At the GAM level, orthorhombic MnCoGe shows a theoretical bandgap of 0.00 eV. At the HISS level, the CuBiS₂(100) surface [Fdd2, no. 43] (3.8 Å film) shows a theoretical minimum direct band gap of 2.616 eV. Experimentally, bulk CuBiS2 (Pnma) has a band gap of 1.65 eV. According to r2SCAN, CoCuAl [I4mm] has a unit cell dimension a of 2.839 angstrom, a cell length c of 8.610 angstrom, a ρ of 7.154 g/cm3, a mean nearest-neighbour distance of 2.432 angstrom and an average distance from Co to its 8 nearest neighbors of 2.445 angstrom. According to r2SCAN, the BaMnP₂Se₈(11-20) surface [P-3, no. 147] (9.1 Å film) has a mean nearest-neighbour distance of 2.328 angstrom, a separation of the film's two opposite outermost atomic planes of 10.36 angstrom and a minimum interatomic distance of 2.134 angstrom.